Calculated properties

Crystal, Symmetry, Case, Theory, Remark, Energy of substitution [eV]
SnGe, F-43m, "B substituting for Sn, 1 in 16", SevenNet-0 (machine-learned potential), -, 1.3
YScAlN₃, P3m1, "S-on-N substitution (S_N) (next to 3 Al and 3 Sc), 1 in 12", DFT-r2SCAN, doubtful: it includes the strain energy of another functional's geometry, 1.2
LaSc2RuO6, R3, "P substituting for O (3-fold site), 1 in 24", DFT-PBEsol, -, 4.2
Sn₃S₅Se, P3m1, "P-on-S substitution (P_S) (site 1 of 5), 1 in 20", LAK, doubtful: it includes the strain energy of another functional's geometry, 2.6
Ga₄B₂P₅Sb, P3m1, "Zn-on-Ga substitution (Zn_Ga) (site 2 of 4), 1 in 16", DFT-PBE, doubtful, 0.1
ordered WGe₀.₇₅Si₁.₂₅, Amm2, "Al-on-Ge substitution (Al_Ge) (site 2 of 3), 1 in 6", DFT-r2SCAN, -, -0.8
Hf3Ge2, P4/mbm, "Sn substituting for Ge, 1 in 12", PET-OMat-S (machine-learned potential), -, 1.2
ordered Si₀.₅Ge₀.₁₂₅Sn₀.₃₇₅, P2, "Sb-on-Sn substitution (Sb_Sn) (next to 2 Si and 2 Sn), 1 in 12", DFT-r2SCAN, -, 0.4
Na₃VO₄, I4̄2m, "Sn-on-vanadium substitution (Sn_V), 1 in 4", DFT-PBE, -, 6.9
Fe₆PtPd, P4/mmm, "Ni-on-Pt substitution (Ni_Pt), 1 in 4", PET-OMat-S (machine-learned potential), -, 0.6
Be₄NiSi, F4̄3m, "Ge-on-Si substitution (Ge_Si), 1 in 8", WC, doubtful: it includes the strain energy of another functional's geometry, 0.6
cubic Si₃N₄, -, "Ge-on-Si substitution (Ge_Si) (4-fold site), 1 in 12", PET-OMat-S (machine-learned potential), -, 2.1